DFT results

the surface reaction SiHCl3* → SiHCl2* + Cl* on silicon-terminated NbSi2(10-12) precovered with 3.9 N(CH3)2/nm² (cell cross-section 1.53 nm^2) was studied in RPBE//rev-vdW-DF2 (remark: the barrier may be too low, as DFT didn't follow the whole path; the reactant is unbound in this method, so this means little), where its reaction barrier measured from the adsorbed reactant equals 2.02 eV. the reaction HCOO* → CO2* + H* on Pt(111) was studied in r2SCAN+rVV10//rev-vdW-DF2 (remark: the same calculation in rev-vdW-DF2 missed its lab check), where its reaction barrier measured from the adsorbed reactant equals 1.06 eV.